Calculated properties

At the DFT (r2SCAN) level, an O atom (bonded to 4 Zn; 3.15 Å from the defect) at an O vacancy holding one H (charge +1; as H on metal; the missing O was bonded to 4 Zn; nearest metals Zn at 1.9 Å, Zn at 2.0 Å, Zn at 2.2 Å, Zn at 2.3 Å and Zn at 2.7 Å) in a-In-Zn-O (cation ratio In:Zn = 1:5) (remark: such values missed their lab check; a learned potential made the glass) shows a ¹⁷O quadrupolar coupling constant C_Q of 3.07 MHz and an asymmetry parameter η of the electric field gradient tensor of 0.66. According to LAK on r²SCAN geometries, an O atom (bonded to 2 Ga and 1 Zn; 3.08 Å from the defect) at interstitial H (charge -1; as H on metal; nearest metals In at 1.7 Å, Zn at 2.7 Å, Zn at 2.9 Å, Ga at 3.3 Å and Ga at 3.8 Å) in amorphous In-Ga-Zn oxide (In:Ga:Zn = 2:3:1) (remark: such values missed their lab check; a learned potential made the glass; usually not the lowest form at this charge; includes a lasting rearrangement of the glass) has a ¹⁷O quadrupolar coupling constant C_Q of 5.00 MHz. According to HSE06 on r²SCAN geometries, an O atom (bonded to 3 Ga; 2.91 Å from the defect) at an O vacancy (charge +2; the missing O was bonded to 3 Ga; nearest metals Ga at 1.9 Å, Ga at 2.2 Å, Ga at 2.9 Å, Ga at 3.0 Å and Ga at 3.2 Å) in amorphous Ga2O3 (remark: such values missed their lab check; a learned potential made the glass; includes a lasting rearrangement of the glass) has a ¹⁷O quadrupolar coupling constant C_Q of 6.29 MHz. At the LAK on r²SCAN geometries level, an O atom (bonded to 4 In; 3.25 Å from the defect) at an O vacancy (charge 0; the missing O was bonded to 4 In; nearest metals In at 1.9 Å, In at 1.9 Å, In at 2.3 Å, In at 2.4 Å and In at 3.8 Å) in a-In-Zn-O (cation ratio In:Zn = 5:1) (remark: such values missed their lab check; a learned potential made the glass; it may ionize in a larger cell) shows a ¹⁷O quadrupolar coupling constant C_Q of 2.22 MHz. According to HSE06 on r²SCAN geometries, an O atom (bonded to 1 In, 1 Ga and 2 Zn; 3.39 Å from the defect) at an O vacancy holding two H (charge +2; as one H on metal and a hydroxyl; the missing O was bonded to 1 Ga and 3 Zn; nearest metals Zn at 1.9 Å, Zn at 2.0 Å, Zn at 2.3 Å, Ga at 3.1 Å and Zn at 3.4 Å) in amorphous In-Ga-Zn oxide (In:Ga:Zn = 2:1:3) (remark: such values missed their lab check; a learned potential made the glass) has a ¹⁷O quadrupolar coupling constant C_Q of 1.93 MHz. According to DFT (r2SCAN), an O atom (bonded to 1 In, 1 Ga and 1 Zn; 3.12 Å from the defect) at an O vacancy (charge 0; the missing O was bonded to 1 In, 1 Ga and 1 Zn; nearest metals In at 1.8 Å, Ga at 2.5 Å, Zn at 2.6 Å, Zn at 2.7 Å and In at 3.3 Å) in amorphous InGaZnO_x (In/Ga/Zn molar ratio 3/2/1) (remark: such values missed their lab check; a learned potential made the glass; it may ionize in a larger cell) has a ¹⁷O quadrupolar coupling constant C_Q of 5.57 MHz and an asymmetry parameter η of the electric field gradient tensor of 0.61. At the r²SCAN with semicore states level, an O atom (bonded to 3 Ga at 1.85 to 1.93 Å) in amorphous In-Ga oxide (In:Ga = 1:5) (defect-free, quenched sample 4) (remark: such values missed their lab check; a learned potential made the glass) shows a ¹⁷O quadrupolar coupling constant C_Q of 6.90 MHz. According to LAK on r²SCAN geometries, an O atom (bonded to 4 In; 3.88 Å from the defect) at an O vacancy (charge +2; the missing O was bonded to 1 In, 1 Ga and 1 Zn; nearest metals In at 2.1 Å, Ga at 2.1 Å, Zn at 2.4 Å, In at 3.2 Å and Ga at 3.3 Å) in amorphous InGaZnO_x (In/Ga/Zn molar ratio 3/1/1) (remark: such values missed their lab check; a learned potential made the glass; the sign means little, as η is near 1) has a ¹⁷O quadrupolar coupling constant C_Q of -3.23 MHz. According to HSE06 on r²SCAN geometries, an O atom (bonded to 3 In; 2.04 Å from the defect) at interstitial H (charge +1; as a hydroxyl; nearest metals In at 2.5 Å, In at 2.5 Å, In at 2.8 Å, In at 3.0 Å and In at 3.3 Å) in amorphous InGaZnO_x (In/Ga/Zn molar ratio 4/1/1) (remark: such values missed their lab check; a learned potential made the glass) has a ¹⁷O quadrupolar coupling constant C_Q of 5.05 MHz. At the r²SCAN with semicore states level, an O atom (bonded to 3 In at 2.07 to 2.15 Å) in a-In-Ga-O (cation ratio In:Ga = 3:1) (quenched, defect-free, sample ID 6) (remark: such values missed their lab check; a learned potential made the glass) shows a ¹⁷O quadrupolar coupling constant C_Q of 4.58 MHz. At the DFT (r2SCAN) level, an O atom (bonded to 2 Ga and 2 Zn; to 2 Ga and 1 Zn without the defect; 3.59 Å from the defect) at an O vacancy (charge +2; the missing O was bonded to 2 Ga and 1 Zn; nearest metals Zn at 2.1 Å, Ga at 2.1 Å, Ga at 2.5 Å, Ga at 3.1 Å and Ga at 3.7 Å) in amorphous Ga-Zn oxide (Ga:Zn = 1:1) (remark: such values missed their lab check; a learned potential made the glass; includes a lasting rearrangement of the glass) shows a ¹⁷O quadrupolar coupling constant C_Q of 2.67 MHz and an asymmetry parameter η of the electric field gradient tensor of 0.56. According to LAK on r²SCAN geometries, an O atom (bonded to 1 Ga and 2 Zn; 3.85 Å from the defect) at an O vacancy holding two H (charge 0; as two H on metals; the missing O was bonded to 1 Ga and 3 Zn; nearest metals Ga at 1.7 Å, Zn at 2.2 Å, Zn at 2.4 Å, Zn at 2.5 Å and Zn at 3.3 Å) in a-Ga-Zn-O (cation ratio Ga:Zn = 1:2) (remark: such values missed their lab check; a learned potential made the glass; includes a lasting rearrangement of the glass) has a ¹⁷O quadrupolar coupling constant C_Q of 4.83 MHz. According to HSE06 on r²SCAN geometries, an O atom (bonded to 4 Zn; 3.42 Å from the defect) at interstitial H (charge +1; as a hydroxyl; nearest metals Zn at 2.3 Å, Zn at 2.4 Å, Zn at 2.5 Å, In at 2.6 Å and Zn at 2.7 Å) in a-In-Zn-O (cation ratio In:Zn = 1:2) (remark: such values missed their lab check; a learned potential made the glass; includes a lasting rearrangement of the glass) has a ¹⁷O quadrupolar coupling constant C_Q of 2.24 MHz. According to DFT (r2SCAN), an O atom (bonded to 4 Zn; 2.90 Å from the defect) at an O vacancy holding one H (charge +1; as H on metal; the missing O was bonded to 4 Zn; nearest metals Zn at 1.6 Å, Zn at 2.0 Å, Zn at 2.1 Å, Zn at 2.9 Å and Zn at 3.5 Å) in a-Ga-Zn-O (cation ratio Ga:Zn = 1:5) (remark: such values missed their lab check; a learned potential made the glass) has a ¹⁷O quadrupolar coupling constant C_Q of 2.42 MHz and an asymmetry parameter η of the electric field gradient tensor of 0.55. According to DFT (r2SCAN), an O atom (bonded to 3 In and 1 Zn; 2.80 Å from the defect) at an O vacancy with one H 3.7 Å away (charge -1; as H on metal; the missing O was bonded to 1 In and 2 Zn; the metals nearest to the vacant site are Zn at 1.7 Å, In at 1.8 Å, Zn at 1.8 Å, Zn at 3.0 Å and In at 3.4 Å) in a-In-Zn-O (cation ratio In:Zn = 2:1) (remark: such values missed their lab check; a learned potential made the glass; it may ionize in a larger cell; metals trap two of the electrons, and in HSE06 such forms are almost never as stable as charge +1) has a ¹⁷O quadrupolar coupling constant C_Q of -2.30 MHz and an asymmetry parameter η of the electric field gradient tensor of 0.13. At the LAK on r²SCAN geometries level, an O atom (bonded to 3 In at 2.06 to 2.25 Å) in a-In₂O₃ (quenched, defect-free, sample ID 7) (remark: such values missed their lab check; a learned potential made the glass) shows a ¹⁷O quadrupolar coupling constant C_Q of 4.56 MHz.